Simulation summary

the aqueous equilibrium [In(OH)(H2O)5]²⁺ ⇌ [In(OH)2(H2O)4]⁺ + H⁺ by ωB97M-V/SMD//B3LYP-D4 with 12 explicit outer waters plus a DLPNO-CCSD(T) correction found without them (remark: the same calculation in ωB97M-V/SMD missed its lab check; the method's mean absolute error on like measurements is 1.9 log units) → acid dissociation constant (pKa) at 25 °C 2.9
dissociation of [Ga(NH2OH)(H2O)5]³⁺ into [Ga(NH2OH)(OH)(H2O)4]²⁺ and H⁺ in water, ligand, in any protonation state: hydroxylamine by LC-ωPBE-D3(BJ)/SMD//B3LYP-D4 with no outer waters and a literature proton hydration energy (remark: the same calculation in ωB97M-V/SMD missed its lab check; the method's mean absolute error on like measurements is 4.1 log units) → acid dissociation constant (pKa) at 25 °C -1.8
aqueous protolytic equilibrium [CrF(H2O)5]²⁺ ⇄ [CrF(OH)(H2O)4]⁺ + H⁺ by r²SCAN-D4/SMD//B3LYP-D4 with 12 explicit outer waters (remark: the same calculation in ωB97M-V/SMD missed its lab check; the method's mean absolute error on like measurements is 2.6 log units) → acid dissociation constant (pKa) at 25 °C 1.1
aqueous equilibrium [BaF(H2O)7]⁺ + H2O ⇌ [BaF(OH)(H2O)7] + H⁺ by PBE0-D3(BJ)/SMD//B3LYP-D4 with no outer waters and a literature proton hydration energy (remark: the same calculation in ωB97M-V/SMD missed its lab check; the method's mean absolute error on like measurements is 4.1 log units) → acid dissociation constant (pKa) at 25 °C 20.9